Simulation summary

DFT (r2SCAN) gives Pbcn-phase Hf₀.₅Zr₀.₅O₂ (on a (111) polar-phase template at +3% epitaxial strain, in its own energetically favored orientation, one Hf₁₆Zr₁₆O₆₄ quasirandom configuration) (remark: not checked against measurements) a shortest edge length of the pseudo-cubic unit cell of 5.048 Å, an intermediate pseudocubic lattice constant of 5.228 Å and a longest cell edge in the pseudocubic setting of 5.600 Å.

transition-state theory on HSE06-D3(BJ)//r²SCAN+rVV10 predicts that the reaction N-H* + Ru(tmm)(CO)3 → N-Ru(CO)3(tmm·H)* (Ru(tmm)(CO)3 = tricarbonyl(trimethylenemethane)ruthenium) at a full inhibitor layer of benzotriazole (bound by benzotriazole + NH2* → C6H4N3* + NH3; 3.4 per nm²), less one molecule per cell, on amorphous Si₃N₄ surface with 4.3 NH₂ nm⁻² and 4.3 NH nm⁻² (surface cell area 1.16 nm², p = 10 Pa) (remark: not checked against measurements; from a constrained structure, not a true saddle; its edge-sharing tetrahedra may be unusually reactive; one patch of a glass that a learned potential made; the product can fall back, so it assumes a further step that takes 1 s; the slab has a lower form; the true top may be higher; with estimated vibrations) has a log10 of the net rate per site in s⁻¹ at 150 °C, ignoring competing reactions of -19.6, a log10 of the net rate per site in s⁻¹ at 250 °C, ignoring competing reactions of -18.4 and a log10 of the net rate per site in s⁻¹ at 350 °C, ignoring competing reactions of -17.6.

HSE06-D3(BJ)//r²SCAN+rVV10 gives the reaction SiHCl(g) + H* → SiH2Cl* (insertion in a surface bond) at a surface Si atom on H-terminated 4H-SiC(112̄0) (in-plane supercell area 1.07 nm²) (remark: not checked against measurements) an E_ads before reaction (negative = bound) of -0.97 eV and an energy change on going from the separated reactants to the product of -2.29 eV.

harmonic transition-state theory on optB88-vdW//rev-vdW-DF2 predicts that the reaction MoCp(CO)2(NO)* → MoCp(CO)(NO)* + CO* on Mo(110) precovered with 11.4 O per nm² (slab cell with a surface area of 1.75 nm²) (remark: the same calculation in rev-vdW-DF2 missed its lab check on clean surfaces' barriers; the layer rearranges into a higher form than its reference, and a lower one may exist; the layer has a lower arrangement that the search missed; the barrier may be too high, as the path starts above the reactants' lowest state) has a base-10 logarithm of the forward reaction rate constant in s⁻¹ at 200 °C of -0.8, a base-10 logarithm of the forward reaction rate constant in s⁻¹ at 300 °C of 1.5, a base-10 logarithm of the forward reaction rate constant in s⁻¹ at 400 °C of 3.0 and a 300 °C reverse rate constant per site at unit coverages, log10(k/s⁻¹) of -2.6.